Calculated properties

When Co3K2S4 in No. 72 is calculated with r2SCAN meta-GGA, the theoretical least direct gap is 0.94 eV.
We ran r2SCAN meta-GGA on TaInCa2O6 in No. 14 and found that its energy of formation is -2.98 eV per atom.